We ran HSE06+D3 on O [#136] (remark: doubtful: two programs disagree under rVV10) and found that its lowest zone-centre optic mode frequency (negative when imaginary) is -37.16 1/cm.
We ran PBEsol on PbGe2 [Imm2] (on the lattice of SnGe2) and found that its lowest zone-centre optic mode frequency (negative when imaginary) is 25.42 1/cm.
When ZnBaO2 [#63] (pressure: 8 GPa) is calculated with PET-OMat-S (machine-learned potential), the lowest zone-centre optic mode frequency (negative when imaginary) is 89.31 1/cm.
We ran r2SCAN on PdPtSr4 [#12] and found that its lowest zone-centre optic mode frequency (negative when imaginary) is 37.72 1/cm.
We ran PET-OMAD-S (machine-learned potential) on ZnRh2Cd [#225] and found that its lowest zone-centre optic mode frequency (negative when imaginary) is 152.6 1/cm.
When monoclinic Cu2SiS3 [#9] (+3% (001) biaxial strain, out-of-plane dimension fixed) is calculated with PBEsol, the lowest zone-centre optic mode frequency (negative when imaginary) is 64.89 1/cm.
When BiTiTe2 [#187] is calculated with PET-OMat-S (machine-learned potential), the lowest zone-centre optic mode frequency (negative when imaginary) is 39.97 1/cm.
We ran PET-MAD-S 1.6 (machine-learned potential) on BeMg3S2Se2 [#160] and found that its lowest zone-centre optic mode frequency (negative when imaginary) is 42.18 1/cm.
When Co5Pd [P-3m1] (at 10 GPa) is calculated with CHGNet 0.3.0 (machine-learned potential), the lowest zone-centre optic mode frequency (negative when imaginary) is 52.64 1/cm.
We ran PBEsol on Ge3Pb3C2 [#8] and found that its lowest zone-centre optic mode frequency (negative when imaginary) is 38.68 1/cm.
When VB4 [#71] is calculated with PBEsol, the lowest zone-centre optic mode frequency (negative when imaginary) is 419.6 1/cm.
We ran MACE-MPA-0 (machine-learned potential) on AuNaP2 [#8] and found that its lowest zone-centre optic mode frequency (negative when imaginary) is 91.38 1/cm.